Calculated properties

PET-MAD-S 1.6 (machine-learned potential) gives Au2CuSnTe4 (I-42m) (remark: without LO-TO splitting) a top zone-centre optical mode of 172 1/cm. LDA predicts that Na4Si3Ge (Pmm2) (-0.5% biaxial strain in the (010) plane) has a density of electronic states g(E) within roughly 0.2 eV on either side of the Fermi level of 0.263 states/eV per atom. AK13 gives UK2O4 (I4/mmm, tetragonal) (+3% biaxial strain in the (100) plane) an average electronic part of the relative permittivity of 3.436 and an isotropically averaged refractive index n(λ → ∞) of 1.854. LDA predicts that FeIr4Al3 (P4/mmm) has a density of electronic states g(E) within roughly 0.2 eV on either side of the Fermi level of 0.639 states/eV per atom, a degree of spin polarisation around EF of -72.97 % and a maximum site-projected spin moment of 2.943 Bohr magnetons. PBEsol predicts that Zn4Pd4MgLi3 (Cm, monoclinic) has a V/N of 13.8 Å³ per atom. WC predicts that In3GaN2Sb2 (Pm, monoclinic) (+1.2% uniaxial strain along [001]) has a calculated Eg of 0.00 eV. PBEsol+SOC predicts that TiScNa2O4 (P2/m, monoclinic) (+2.4% biaxial strain in the (001) plane) has a total magnetic moment per atom of 0.12 μ_B/atom. PET-OMAD-S (machine-learned potential) gives Ni7Mo6 (R-3m, rhombohedral) (+2% uniaxial strain along [1-100]) an E(ε) − E(0) of 3.879 meV per atom and a stress along the uniaxial loading direction (positive for tension) of 5.018 GPa. PBEsol predicts that cubic perovskite LaScO3 (Pm-3m) has a lowest q = 0 optical phonon frequency ν_opt (minus sign if imaginary) of -159.3 1/cm. r2SCAN+rVV10 predicts that Al2OTeCl2 (Pmmn, orthorhombic) (at 1 GPa) has a V/N of 19.5 Å³ per atom. DD-RSH-CAM gives CdZrO3 (Pnma) a calculated Eg of 4.89 eV. PBEsol predicts that PtTi3 (Cmcm, orthorhombic) (on the lattice of Hf3Pt) has a density of electronic states g(E) within roughly 0.2 eV on either side of the Fermi level of 1.585 states/eV per atom, a polycrystalline shear modulus in the Voigt-Reuss-Hill approximation of 24.48 GPa, a Hill-averaged Young's modulus of 62.52 GPa, a ν (Hill average) of 0.277, a polycrystalline longitudinal sound velocity of 3.363 km s⁻¹ and a transverse wave speed cT in a polycrystalline solid of 1.868 km s⁻¹.